First-principles data

Task: estimate the r²SCAN+rVV10 result for an inhibitor layer of C6H6 (bound by C6H6 → C6H6*) on bare Ru(0001) (1.57 nm² cell, 0.6 molecules per nm²).
Answer: mean d(C-Ru) of the bonds to the surface 2.15 angstrom, mean net Bader charge of the largest adsorbed fragment per molecule -0.37 e and dipole moment change per cell with respect to the uninhibited surface (positive end outward = positive) 0.59 e Å